Simulation summary

r2SCAN run on SrGe2O5 (Cmce, No. 64), absolute temperature 600 K finished: a-axis κph within one 100 nm crystallite = 2.5 W/mK, intragranular κ_lat along the b axis (grain size 100 nm) = 1.6 W/mK, phonon thermal conductivity in the c direction inside one 100 nm grain = 1.1 W/mK
r2SCAN+SOC run on Ba-Sn compound BaSn (Cmcm, No. 63), conduction electrons (remark: The undoped crystal's own electrons and holes change the coefficient by 10 μV/K or more up to 10²¹ per cm³ at 300 K, up to 10²¹ at 600 K and up to 10²¹ at 900 K, and the second set's often at heavier doping and lower temperature too. Those values hang on the overlap, and on giving electrons and holes the same relaxation time. r2SCAN can close a real gap. HSE06 gives these bands no gap) finished: Seebeck coefficient S at T = 900 K and doping concentration 1e+18 cm⁻³ = -16 μV K⁻¹, Seebeck coefficient S at T = 900 K and doping concentration 1e+19 cm⁻³ = -16 μV K⁻¹, Seebeck coefficient S at T = 900 K and doping concentration 1e+20 cm⁻³ = -19 μV K⁻¹, Seebeck coefficient S at T = 900 K and doping concentration 1e+21 cm⁻³ = -47 μV K⁻¹
r2SCAN run on Lu-Cu-In compound LuCuIn (P-62m, No. 189) finished: ρ(300 K) = 21.0 μΩ-cm
r2SCAN+SOC run on lanthanum niobium oxide (LaNb7O12) (P21/c, No. 14) (remark: The undoped crystal's own electrons and holes change the coefficient by 10 μV/K or more up to 10¹⁹ per cm³ at 600 K and up to 10²⁰ at 900 K, and the second set's often at heavier doping and lower temperature too. Those values hang on the gap, and on giving electrons and holes the same relaxation time. r2SCAN usually makes a gap too narrow. In the DFT code and without spin-orbit coupling, HSE06 gives these bands a gap of 1.21 eV) finished: electrical conductivity divided by relaxation time (undoped, third-best conducting axis, 300 K) = 1.3e-05 ×10¹⁸ per Ω m s, electrical conductivity divided by relaxation time (undoped, third-best conducting axis, 600 K) = 0.0088 ×10¹⁸ per Ω m s, electrical conductivity divided by relaxation time (undoped, third-best conducting axis, 900 K) = 0.077 ×10¹⁸ per Ω m s
r2SCAN run on Ca2AlTiSi2O9F (P1, No. 1) finished: √⟨u_a²⟩ of Ca at 298 K = 0.083 angstrom, b-axis RMS displacement of Ca at 298 K = 0.077 angstrom, 298 K rms displacement ⟨u_c²⟩^(1/2) of calcium atoms = 0.146 angstrom, √⟨u_a²⟩ of Al at 298 K = 0.064 angstrom, b-axis RMS displacement of Al at 298 K = 0.062 angstrom, 298 K rms displacement ⟨u_c²⟩^(1/2) of aluminum atoms = 0.060 angstrom
r2SCAN run on BeGeN2 (Pna21, No. 33) finished: refractive index na (E ∥ a) = 2.213, n (E ∥ b) = 2.196, refractive index for polarisation parallel to the c-axis = 2.247
r2SCAN run on copper tungsten oxide (Cu2WO4) (P-1, No. 2) finished: hole polaron coupling constant (Froehlich alpha) = 3.38, hole polaron stabilization energy = 143 meV, mean polar LO phonon energy = 41 meV
HSE06+SOC run on Ba3Si4P6 (P21/m, No. 11) finished: electrical conductivity per relaxation time σ/τ of the undoped material at 600 K = 0.00012 ×10¹⁸ per Ω m s, electrical conductivity per relaxation time σ/τ of the undoped material at 900 K = 0.0076 ×10¹⁸ per Ω m s
r2SCAN+SOC run on copper tungsten sulfide (Cu2WS4) (P-42m, No. 111), hole transport finished: maximum power factor per unit relaxation time (PF/τ) at 300 K = 18 ×10¹⁰ W/(m K² s), maximum power factor per unit relaxation time (PF/τ) at 600 K = 41 ×10¹⁰ W/(m K² s), maximum power factor per unit relaxation time (PF/τ) at 900 K = 56 ×10¹⁰ W/(m K² s)
r2SCAN run on CoNiSi4 (R-3m) finished: plasma frequency = 5.8 eV, r.m.s. band velocity at the Fermi level = 0.99 ×10⁶ m/s, density of states at the Fermi level for both spins = 0.17 per eV per atom, dimensionless electron–phonon coupling (EPC) strength λ = 0.22, transport EPC parameter = 0.21, phonon energy at which the cumulative transport electron-phonon coupling reaches half its total = 36 meV
r2SCAN+U and HSE06 run on iron aluminum titanium oxide (FeAlTiO5) (Cmc21, No. 36) finished: stiffness coefficient c11 = 348 GPa, stiffness coefficient c12 = 167 GPa, stiffness coefficient c13 = 138 GPa, stiffness coefficient c22 = 338 GPa, stiffness coefficient c23 = 101 GPa, stiffness coefficient c33 = 326 GPa
r2SCAN run on CuSeO4 (P21/m), at 300 K finished: phonon frequency below which 50% of the heat is carried for a grain size of 100 nm = 75 cm^-1, phonon frequency below which 90% of the heat is carried for a grain size of 100 nm = 255 cm^-1